Simulation summary

Q: What does r2SCAN give for TiTa$_4$B$_6$ (space group Cmmm) (remark: metallic, and in good metals electrons carry most of the heat)?
A: The K/μ is 1.24, the P-wave velocity V$_P$ is 7.10 km s⁻¹, the sound velocity v$_T$ (shear mode) is 4.42 km s⁻¹, the mean sound speed is 4.87 km s⁻¹, the Debye temp. is 663 K and the minimum lattice thermal conductivity κ$_{min}$ is 1.8 W/(m K).